the AgGaS2(101)/Ag3AsS4(010) heterojunction was studied in r²SCAN+rVV10 with HSE06 band edges, where its hole barrier from AgGaS2 into Ag3AsS4 equals -0.12 eV and its electron barrier from Ag3AsS4 into AgGaS2 equals 0.56 eV.

the La2SiO5(100)/tetragonal HfO2(001) heterojunction was studied in r²SCAN+rVV10 with HSE06 band edges, where its hole barrier from La2SiO5 into HfO2 equals 1.03 eV and its electron barrier from HfO2 into La2SiO5 equals 0.97 eV.

Within r²SCAN+rVV10 with HSE06 band edges, Fm-3m Mg2Si(111) on I-42d CaGeN2(001) is found to have a hole barrier from Mg2Si into CaGeN2 of 1.88 eV and an electron barrier from CaGeN2 into Mg2Si of -1.59 eV.

Within r²SCAN+rVV10 with HSE06 band edges, P-4m2 InGaP2(100) [zincblende (110)] on P-4m2 AlGaAs2(100) [zincblende (110)] (remark: not checked against measurements) is found to have a hole barrier from InGaP2 into AlGaAs2 of -0.11 eV and an electron barrier from AlGaAs2 into InGaP2 of -0.08 eV.

Within r²SCAN+rVV10 with HSE06 band edges, the ferroelectric orthorhombic ZrO2(100)/BaS3(001) heterojunction is found to have a hole barrier from ZrO2 into BaS3 of -1.37 eV and an electron barrier from BaS3 into ZrO2 of 1.68 eV.

F-43m CdTe(110) on P-43m Cu3TaSe4(110) was studied in r²SCAN+rVV10 with HSE06 band edges, where its hole barrier from CdTe into Cu3TaSe4 equals 0.10 eV and its electron barrier from Cu3TaSe4 into CdTe equals -1.00 eV.

Within r²SCAN+rVV10 with HSE06 band edges, F-43m AgI(110) on P-4m2 InGaSb2(100) [zincblende (110)], fit 3 (remark: this method missed its lab check) is found to have a hole barrier from AgI into InGaSb2 of -1.02 eV and an electron barrier from InGaSb2 into AgI of 1.14 eV.

the AlInN2(100) [wurtzite (11-20)]/InVO4(011) heterojunction was studied in r²SCAN+rVV10 with HSE06 band edges, where its hole barrier from AlInN2 into InVO4 equals 1.08 eV and its electron barrier from InVO4 into AlInN2 equals -1.06 eV.

P-3m1 Ge2Sb2Te5(0001) on P42/nmc ZrO2(101) was studied in r²SCAN+rVV10 with HSE06 band edges, where its hole barrier from Ge2Sb2Te5 into ZrO2 equals 3.55 eV and its electron barrier from ZrO2 into Ge2Sb2Te5 equals -1.81 eV.

the CaSb2O6(10-12)/4H SiC(11-20) heterojunction was studied in r²SCAN+rVV10 with HSE06 band edges, where its hole barrier from CaSb2O6 into SiC equals -3.84 eV and its electron barrier from SiC into CaSb2O6 equals -2.18 eV.

R-3m KErTe2(0001) on P63/mmc MoSe2(0001) was studied in r²SCAN+rVV10 with HSE06 band edges (remark: 4f levels left out), where its hole barrier from KErTe2 into MoSe2 equals 1.27 eV and its electron barrier from MoSe2 into KErTe2 equals 1.52 eV.

Within HSE06, the MgGeAs2(100)/MgGeP2(100) heterojunction, lattice match 3 (remark: not checked against measurements) is found to have a hole barrier from MgGeAs2 into MgGeP2 of 0.48 eV and an electron barrier from MgGeP2 into MgGeAs2 of -0.07 eV.